First-principles data

RPBE run on cobalt (Co) (Fm-3m), bromine in an interstitial position, ferromagnetic, lowest-energy site, Br coordinated by 6 Co, host Co relaxed off the lattice sites finished: ħω_min of the three Br normal modes (frozen host) = 25 meV, second-lowest of the three local vibrational mode energies of Br (host atoms fixed) = 25 meV, highest vibrational mode energy ħω of Br (host atoms fixed) = 32 meV